| compound | symmetry | system | method | result |
|---|---|---|---|---|
| W-Al compound WAl$_{5}$ | No. 182 | Mg incorporated on the W sublattice, 1 in every 8 substituted | DFT-r2SCAN | lattice constant a 4.883 Å; lattice constant c 8.902 Å; mean distance from the doped site to its 12 nearest neighbours 2.851 Å; change in volume per atom 1.376 % |
| LiFeO3 | R-3 | - | DFT-r2SCAN | lattice constant a 4.823 Å; lattice constant c 13.77 Å |
| ordered Hf$_{0.5}$Zr$_{0.5}$Se$_{0.5}$Te$_{1.5}$ | No. 8 | As incorporated on the Te sublattice (site 2 of 3), 1 in every 18 substituted | r2SCAN+D3(BJ) | lattice constant a 14.90 Å; lattice constant b 3.906 Å; lattice constant c 6.782 Å; mean distance from the doped site to its 3 nearest neighbours 2.617 Å; change in volume per atom -1.414 % |
| W$_{2}$Cr$_{2}$CN$_{3}$ | No. 187 | Mo incorporated on the W sublattice, 5.56% Mo doping | DFT-r2SCAN | lattice constant a 2.792 Å; lattice constant c 10.91 Å; mean distance from the doped site to its 6 nearest neighbours 2.171 Å; change in volume per atom -0.060 % |
| InGaZnO$_{4}$ (indium gallium zinc oxide) | No. 160 | H incorporated on the Ga sublattice, 1 in every 4 substituted | DFT-r2SCAN | lattice constant a 3.360 Å; lattice constant c 24.74 Å; mean distance from the doped site to its 5 nearest neighbours 2.132 Å; change in volume per atom -1.115 % |
| ScZrSi | P31m | Ge substituting for Si (next to 6 Sc and 3 Zr), 1 in 18 | DFT-r2SCAN | lattice constant a 7.362 Å; lattice constant c 3.769 Å; mean distance from the doped site to its 9 nearest neighbours 2.796 Å; change in volume per atom 0.099 % |
| W-Rh-Co compound W$_{2}$Rh$_{3}$Co$_{3}$ | No. 187 | - | DFT-PBEsol | lattice constant a 5.296 Å; lattice constant c 4.171 Å |
| SrNi2F6 | P-31m | - | DFT-HSE06 | lattice constant a 5.275 Å; lattice constant c 5.237 Å; density 4.197 g/cm³; mean distance to the nearest neighbour 2.061 Å; shortest distance between two atoms 2.013 Å |
| LiNbTe2 | P63/mmc | Ti substituting for Nb, 1 in 8 | DFT-r2SCAN | lattice constant a 3.808 Å; lattice constant c 14.65 Å; mean distance from the doped site to its 6 nearest neighbours 2.797 Å; change in volume per atom 0.105 % |
| RhSbSe$_{4}$ | - | P incorporated on the Se sublattice (next to 1 Rh and 2 Sb) in a sheet, 1 in every 24 substituted | DFT-r2SCAN | lattice constant a 3.752 Å; lattice constant b 6.474 Å; height between the outermost atoms 3.063 Å; mean distance from the doped site to its 3 nearest neighbours 2.472 Å; change in area per atom 0.277 % |
| Sr-Cu-Ga-Al compound SrCuGa$_{2}$Al | No. 119 | Cd incorporated on the Ga sublattice, 1 in every 10 substituted | DFT-r2SCAN | lattice constant a 4.295 Å; lattice constant c 10.89 Å; mean distance from the doped site to its 5 nearest neighbours 2.767 Å; change in volume per atom 1.976 % |
| Au-In compound Au$_{2}$In | No. 107 | - | DFT-r2SCAN | lattice constant a 11.17 Å; lattice constant c 8.418 Å |